Computed values

When SrZrNi2As2 in P-3m1 is calculated with r2SCAN+rVV10, the magnetic moment per atom is 0.00 μ_B/atom.
We ran HSE06 on K2Sn2O3 in I213 and found that its theoretical smallest valence-to-conduction band separation at the same k-point is 1.79 eV and its theoretical E_gap with SO coupling is 1.65 eV.
When ThCo2Ni3(041) surface in Cmmm is calculated with r2SCAN, the work function φ is 3.95 eV.
We ran PBEsol on Li2Ni3Zn4 in P-3m1 and found that its density is 7.11 g/cm³, its decomposition energy (negative if stable) is 32 meV atom⁻¹ and its D(EF) is 0.45 per eV per atom.
When zinc-blende magnesium selenide in F-43m is calculated with r2SCAN+rVV10, the formation enthalpy is -1.45 eV atom⁻¹. In the lab, MgSe (phase not stated) shows a formation enthalpy of -65.2 kcal/mol, or -1.41 eV/atom (298 K).
When KBiP2S6 in P21 is calculated with the RPA on a reaction (on r2SCAN's orbitals, with some energies from r2SCAN+rVV10) (remark: with the correction of another form of a product), the RPA reaction energy for release of solid S is 0.56 eV per S atom.
When bilayer Ruddlesden-Popper Sr3Mo2O7 (u: 3.7, double counting: following, bands: r2scan, kelvin: 600) is calculated with r2SCAN+DMFT at 600 K with U = 3.7 eV, the relative DMFT spectral weight of the magnetic ions at the poorer gap edge (taken as 0 for no gap or a gap set by a wide band) is 0.00 %.
We ran r2SCAN+rVV10 on Y3NTe3 in P21/c and found that its average volume per atom is 28.1 Å³ per atom.
When dicobalt arsenide (Co2As) in Amm2 is calculated with r2SCAN, the formation enthalpy is 0.00 eV atom⁻¹. Experiment gives Co2As (phase not stated) a formation enthalpy of -13.5 kcal/mol (298 K).
When Sn2H3CPO3Cl2 in P-1 is calculated with r2SCAN+rVV10, the density is 3.51 g/cm³, the decomposition energy (negative if stable) is -16 meV atom⁻¹ and the atomization energy per atom is 4.26 eV atom⁻¹.
When TeF4 in P212121 is calculated with diffusion Monte Carlo on cohesion (with LDA's fixed nodes), the DMC atomization energy per atom is 3.235 eV atom⁻¹.
We ran r2SCAN on orthorhombic MnCoSi in Pnma and found that its magnetic moment per atom is 1.32 μ_B/atom.